Ba$_{2}$NpMoO$_{6}$ [I4/m] by r²SCAN+U shifted to the HSE06 gap -> refractive index at 589 nm (E ⊥ c) 3.19, refractive index n$_{c}$ at 589 nm 2.55
AgAu$_{5}$Zn$_{4}$ [P4/mmm] by r2SCAN meta-GGA -> Ag 4d PDOS at E$_{F}$ (states/eV/Ag atom) 0.042, Au 5d PDOS at E$_{F}$ (states/eV/Au atom) 0.059, Zn 3d PDOS at E$_{F}$ (states/eV/Zn atom) 0.005
Sr$_{2}$Mg$_{12}$Pd$_{7}$ [P$\bar{6}$] by r2SCAN meta-GGA -> electron occupation of the 4d subshell per palladium atom 9.7, Pd 4d-band center vs. E$_{F}$ (occupied states) -3.17 eV
Sr$_{2}$Mg$_{3}$Cd [R$\bar{3}$m] by r2SCAN meta-GGA -> density of states at the Fermi energy 0.73 per eV per atom
LiTl$_{2}$TaS$_{4}$ [C2] by r²SCAN+rVV10 shifted to the HSE06 gap -> refractive index n (λ → ∞) 2.53, ε$_{∞}$ 6.38, refractive index at 589 nm 2.75, birefringence Δn at long wavelengths 0.044, 589 nm birefringence 0.053, absorption threshold for vertical transitions at α = 1 μm⁻¹ 2.82 eV
KCu$_{2}$OsBr$_{8}$ [P$\bar{1}$] by r²SCAN+U+rVV10 -> E$_{f}$ -0.59 eV atom⁻¹
SrAuZn$_{2}$Al [Imm2] by r2SCAN meta-GGA -> density of states at the Fermi energy including spin-orbit interaction 0.49 per eV per atom
anti-rutile dititanium nitride by r2SCAN meta-GGA -> bare Drude plasma energy 3.95 eV, smallest eigenvalue of the unscreened plasma frequency tensor 3.14 eV, lowest plasmon excitation energy 9.32 eV, solar absorptivity of the opaque material 47 %, VLT (10 nm film) 23 %, hyperbolic spectral bandwidth Δ(ħω) 0.00 eV